First-principles data

Crystal & Space group & Case & Theory & Remark & Result \\
\hline
magnesium beryllium selenide (MgBeSe$_2$) & I$\bar{4}$2d & (110) face, 4.0 Å film & DFT-r2SCAN & - & specific surface energy 0.4 J/m² \\
tetrataenite (FeNi) & - & (110) face, 7.0 Å film & MEAM (force field) & - & specific surface energy 2.1 J/m² \\
delta-Pd$_2$Al$_3$ & P$\bar{3}$m1 & Ti substitutional on Pd (TiPd), 1 in 18 & DFT-HSE06 & - & substitution energy 3.3 eV \\
In2Ga2Al3Sb7 & Imm2 & neutral Ga-on-In antisite, 28-atom cell & DFT-HSE06 & - & average outward movement of the atoms coordinating the defect site -0.128 Å; largest displacement of a host atom 0.140 Å \\
AgIn2 & Fm-3m & neutral In-on-Ag antisite, 24-atom cell, In-rich & optB88-vdW & doubtful & defect formation energy 0.3 eV \\
ZnAlSiN$_3$ & P1 & Pb substitutional on Al (PbAl), 1 in 6 & DFT-PBEsol & doubtful: it relaxed to a cell whose proportions differ from the given one's by over 8% & calculated largest energy gap near the Fermi level 1.569 eV; calculated occupied-unoccupied gap 0.000 eV \\
MoReS3Se & Cm & neutral Mo-on-Re antisite (next to 6 S), 24-atom cell & optB88-vdW & doubtful: the average over energy may be far from the value at the Fermi level itself, and can even change the other way & electronic DOS in a window of about ±0.4 eV centered on the Fermi energy 0.445 states/eV per atom \\
ordered Hf$_{0.2}$Ti$_{0.8}$Te$_2$ & P$\bar{3}$m1 & S substitutional on Te (STe) (site 5 of 5), 1 in 30 & r2SCAN+D3(BJ) & - & electronic DOS in a window of about ±0.4 eV centered on the Fermi energy 0.450 states/eV per atom \\
magnesium silver bismuth antimonide (Mg$_4$Ag$_4$Bi$_3$Sb) & I4mm & - & DFT-HSE06 & doubtful: it includes the strain energy of another functional's geometry & ΔH$_f$ -0.2 eV per atom \\
Ta2V2CN3 & P3m1 & - & PET-OMat-S (machine-learned potential) & - & elastic tensor component C$_{44}$ 36.48 GPa; Poisson's ratio ν$_H$ in the Hill approximation 0.405; longitudinal sound velocity v$_l$ (polycrystalline) 5.494 km/s; transverse elastic wave velocity in the polycrystal 2.197 km/s; Debye temperature (elastic) 320.7 K \\
Sc$_4$SbTe$_3$(100) slab & I4/mmm & 11.6 Å film & DFT-PBEsol & - & E$_{vac}$ − E$_F$ 3.6 eV \\
V$_3$W intermetallic & Fm$\bar{3}$m & neutral vanadium-on-W antisite defect, 32-atom cell & r2SCAN+SOC & doubtful: the average over energy may be far from the value at the Fermi level itself, and can even change the other way & electronic DOS in a window of about ±0.4 eV centered on the Fermi energy 1.350 states/eV per atom \\